## orthorhombic Cs2Pd2PtSe4 in Fmmm, orthorhombic, biaxially strained by -1.5% in the (010) plane
MACE-MPA-0 (machine-learned potential) results
E_strain: 1.110 meV/atom
mean in-plane normal stress in the tension-positive convention: -0.394 GPa

## wurtzite InAs in P63mc, hexagonal, biaxially strained by -3% in the (0001) plane
BEEF-vdW results
E_strain: 18.21 meV/atom
mean in-plane normal stress in the tension-positive convention: -3.360 GPa

## tetragonal GaAl2P2Sb in I-4m2, tetragonal, biaxially strained by +2% in the (001) plane
MS2 results
E_strain: 6.708 meV/atom
mean in-plane normal stress in the tension-positive convention: 2.232 GPa

## tetragonal GaAl2As3 in I-4m2, tetragonal, +2% uniaxial strain parallel to [001]
PET-MAD-S 1.6 (machine-learned potential) results
E_strain: 2.083 meV/atom
uniaxial stress (+ tensile, − compressive): 1.479 GPa

## monoclinic BaPb2V6O18 in C2, monoclinic, applied [001]–[010] shear of +3%
PBEsol results
E_strain: 0.796 meV/atom
shear stress: 0.573 GPa

## B2 VRu, biaxially strained by +3% in the (110) plane
PET-OMat-S (machine-learned potential) results
E_strain: 21.89 meV/atom
mean in-plane normal stress in the tension-positive convention: 8.241 GPa

## Ca2SnTe3 in Immm, -1% uniaxial strain along [010]
r2SCAN results
E_strain: 1.056 meV/atom
uniaxial stress (+ tensile, − compressive): -1.055 GPa

## kesterite Cu2ZnGeS4 in I-4, +1.5% biaxial strain in the (110) plane
rev-vdW-DF2 results
E_strain: 3.672 meV/atom
mean in-plane normal stress in the tension-positive convention: 1.946 GPa

## wurtzite AlN in P63mc, -0.5% uniaxial strain along [0001]
PBEsol results
E_strain: 0.250 meV/atom
uniaxial stress (+ tensile, − compressive): -1.524 GPa

## trigonal Ga2Al4N5P in P3m1, trigonal, biaxially strained by +2.25% in the (11-20) plane
PET-OMat-S (machine-learned potential) results
E_strain: 11.97 meV/atom
mean in-plane normal stress in the tension-positive convention: 6.750 GPa

## ZrSiC2 in P3m1, -2.4% biaxial strain in the (0001) plane
AM05 results
E_strain: 11.06 meV/atom
mean in-plane normal stress in the tension-positive convention: -5.772 GPa

## trigonal MgHgZnSe3 in P3m1, trigonal, biaxially strained by -1% in the (11-20) plane
AM05 results
E_strain: 1.414 meV/atom
mean in-plane normal stress in the tension-positive convention: -0.825 GPa

## trigonal ordered GaAs0.5Sb0.5 in P3m1, trigonal, +1.2% uniaxial strain parallel to [11-20]
MACE-MPA-0 (machine-learned potential) results
E_strain: 0.803 meV/atom
uniaxial stress (+ tensile, − compressive): 0.799 GPa

## Sr2Ca2Mg2AsP3 in Cm, +1.5% shear strain between [001] and [010]
BEEF-vdW results
E_strain: 0.641 meV/atom
shear stress: 0.533 GPa

## rhombohedral ordered HgSe0.5Te0.5 in R3m, rhombohedral, biaxially strained by +4.5% in the (11-20) plane
HISS results
E_strain: 33.01 meV/atom
mean in-plane normal stress in the tension-positive convention: 3.560 GPa

## monoclinic HfSn2PtS8 in C2/m, monoclinic, biaxially strained by -1.5% in the (100) plane
BEEF-vdW results
E_strain: 2.359 meV/atom
mean in-plane normal stress in the tension-positive convention: -1.062 GPa

## Zn4SSeTe2 in Cm, +3% uniaxial strain along [010]
N12 results
E_strain: 4.286 meV/atom
uniaxial stress (+ tensile, − compressive): 2.022 GPa

## β-MgAgSb, (100) plane strained biaxially by +2.25%, remaining dimensions unchanged
CHGNet 0.3.0 (machine-learned potential) results
E_strain: 5.749 meV/atom
mean in-plane normal stress in the tension-positive convention: 1.720 GPa

## monoclinic NaGaAs in C2/m, monoclinic, biaxially strained by -1% in the (001) plane
PBEsol results
E_strain: 1.037 meV/atom
mean in-plane normal stress in the tension-positive convention: -0.733 GPa

## monoclinic BiSb3STe5 in Pm, monoclinic, +2.4% uniaxial strain parallel to [001]
rev-vdW-DF2 results
E_strain: 1.343 meV/atom
uniaxial stress (+ tensile, − compressive): 0.526 GPa

## In5GaP5As in P3m1, +2% biaxial strain in the (11-20) plane, other dimensions held
GFN1-xTB (tight binding) results
E_strain: 9.377 meV/atom
mean in-plane normal stress in the tension-positive convention: 2.786 GPa

## rock-salt CaO in Fm-3m, cubic, under uniaxial strain of +3% in the [110] direction, other dimensions fixed
PET-OMat-S+D3(BJ) (machine-learned potential) results
E_strain: 7.891 meV/atom
uniaxial stress (+ tensile, − compressive): 6.023 GPa

## SrCuO6I in P312, +1.5% uniaxial strain along [1-100], other dimensions held
PBEsol results
remark: doubtful: two programs disagree under PBEsol
E_strain: 1.764 meV/atom
uniaxial stress (+ tensile, − compressive): 2.745 GPa

## PbGe2Te3 in Cm, +1% biaxial strain in the (001) plane
SevenNet-0 (machine-learned potential) results
remark: doubtful: it relaxed to a cell whose proportions differ from the given one's by over 8%
E_strain: 0.861 meV/atom
mean in-plane normal stress in the tension-positive convention: 0.398 GPa